[r2SCAN+rVV10] rhombohedral Cs₂SrCdBr₆ (R-3m): density = 4.22 g/cm³, energy above competing phases = 34 meV/atom, cohesive energy = 3.24 eV/atom
[DFT-r2SCAN] BaPtC3 (R-3m): density = 7.51 g/cm³, energy above competing phases = -15 meV/atom, cohesive energy = 6.50 eV/atom, states at Fermi level = 0.22 per eV per atom
[r2SCAN+rVV10] cubic Tl₂WO₄ (thallium tungstate) (F-43m): density = 8.30 g/cm³, energy above competing phases = 333 meV/atom, cohesive energy = 4.93 eV/atom; vs experiment: Tl2WO4 (hexagonal): density 7.854 g/cm³
[DFT-r2SCAN] tetragonal LaAuBi₂ (P4/nmm): density = 11.12 g/cm³, energy above competing phases = 63 meV/atom, cohesive energy = 3.69 eV/atom, states at Fermi level = 0.33 per eV per atom
[DFT-r2SCAN] KCrSe (P4/nmm): density = 3.80 g/cm³, energy above competing phases = 182 meV/atom, cohesive energy = 3.04 eV/atom, states at Fermi level = 0.04 per eV per atom
[DFT-r2SCAN] CsVWO6 (Fddd): density = 4.89 g/cm³, energy above competing phases = 28 meV/atom, cohesive energy = 5.82 eV/atom
[DFT-HSE06] tetragonal Ag₂Se (silver selenide) (I4₁/amd): density = 7.05 g/cm³; vs experiment: Ag2Se (orthorhombic, P212121): density 8.2 g/cm³
[DFT-r2SCAN] monoclinic MoSeS (molybdenum sulfide selenide) (Pm): density = 5.61 g/cm³, energy above competing phases = 2 meV/atom, cohesive energy = 4.57 eV/atom
[DFT-r2SCAN] KSrP (P-62m): density = 2.78 g/cm³, energy above competing phases = 99 meV/atom, cohesive energy = 2.83 eV/atom
[r2SCAN+rVV10] orthorhombic Na₂BeTe₂ (Ibam): density = 3.96 g/cm³, energy above competing phases = 14 meV/atom, cohesive energy = 3.06 eV/atom
[DFT-PBEsol] WOBr3 (Immm): density = 5.50 g/cm³; vs experiment: WOBr3 (phase not stated): density 5.87 g/cm³
[r2SCAN+rVV10] hexagonal ScB₃C₃ (P6₃/mcm): density = 2.63 g/cm³, energy above competing phases = 68 meV/atom, cohesive energy = 6.96 eV/atom, states at Fermi level = 0.02 per eV per atom
[r2SCAN+rVV10] rhombohedral TlRhSe₂ (R-3m): density = 8.65 g/cm³, energy above competing phases = 32 meV/atom, cohesive energy = 3.86 eV/atom, states at Fermi level = 0.31 per eV per atom
[DFT-r2SCAN] trigonal Ni₆Be₅Si₄ (P31m): density = 5.25 g/cm³, energy above competing phases = 15 meV/atom, cohesive energy = 4.80 eV/atom, states at Fermi level = 0.22 per eV per atom
[DFT-r2SCAN] orthorhombic VMn₂B₄ (Immm): density = 5.94 g/cm³, energy above competing phases = -13 meV/atom, cohesive energy = 5.76 eV/atom, states at Fermi level = 0.25 per eV per atom
[r2SCAN+rVV10] monoclinic TaO₂(ClO₂) (P2): density = 5.20 g/cm³, energy above competing phases = 247 meV/atom, cohesive energy = 5.14 eV/atom
[DFT-r2SCAN] LiSrCo4P4 (P4/mmm): density = 5.26 g/cm³, energy above competing phases = 13 meV/atom, cohesive energy = 4.30 eV/atom, states at Fermi level = 0.54 per eV per atom
[DFT-r2SCAN] Tl2HfF6 (R3m): density = 5.58 g/cm³, cohesive energy = 4.87 eV/atom
[DFT-r2SCAN] hexagonal YIrP (P-6m2): density = 9.16 g/cm³, cohesive energy = 6.17 eV/atom, states at Fermi level = 0.636 per eV per atom
[DFT-r2SCAN] hexagonal SrZnGe (P6₃/mmc): density = 5.11 g/cm³, energy above competing phases = -82 meV/atom, cohesive energy = 3.01 eV/atom, states at Fermi level = 0.14 per eV per atom
[DFT-r2SCAN] tetragonal LaTa₂O₅N (P4/mmm): density = 7.88 g/cm³, energy above competing phases = 104 meV/atom, cohesive energy = 7.28 eV/atom
[DFT-r2SCAN] monoclinic CdSiSe₂S (C2/m): density = 4.15 g/cm³, energy above competing phases = 18 meV/atom, cohesive energy = 3.43 eV/atom
[DFT-r2SCAN] trigonal Re₂BeB (P3m1): density = 14.72 g/cm³, cohesive energy = 6.28 eV/atom, states at Fermi level = 0.52 per eV per atom
[DFT-r2SCAN] monoclinic Lu₃Ni₄Ir₂B₃ (C2): density = 11.98 g/cm³, cohesive energy = 6.04 eV/atom, states at Fermi level = 0.26 per eV per atom
[DFT-r2SCAN] trigonal LiRhS₂ (P-3m1): density = 4.60 g/cm³, cohesive energy = 4.20 eV/atom
[DFT-r2SCAN] hexagonal ThIrSb (P6₃mc): density = 12.53 g/cm³, energy above competing phases = 68 meV/atom, cohesive energy = 6.19 eV/atom, states at Fermi level = 0.26 per eV per atom
[DFT-PBE] LuMnCoB2 (I-4m2): density = 9.20 g/cm³, energy above competing phases = 36 meV/atom, cohesive energy = 5.60 eV/atom, states at Fermi level = 0.47 per eV per atom
[r2SCAN+rVV10] tetragonal RbAlCl₄ (I4₁/a): density = 2.39 g/cm³, energy above competing phases = 12 meV/atom, cohesive energy = 3.73 eV/atom
[r2SCAN+rVV10] tetragonal NdAuSb₂ (P4/nmm): density = 9.66 g/cm³, energy above competing phases = 37 meV/atom, states at Fermi level = 0.26 per eV per atom
[r2SCAN+rVV10] PdP4S4 (P42/n): density = 3.25 g/cm³, energy above competing phases = 160 meV/atom, cohesive energy = 3.59 eV/atom, states at Fermi level = 0.02 per eV per atom
[r2SCAN+rVV10] orthorhombic K₃PdF₅ (Pnma): density = 3.31 g/cm³, energy above competing phases = 14 meV/atom, cohesive energy = 3.81 eV/atom
[DFT-r2SCAN] cubic Na₅Li₄NS₃ (P-43m): density = 1.89 g/cm³, energy above competing phases = 140 meV/atom, cohesive energy = 2.86 eV/atom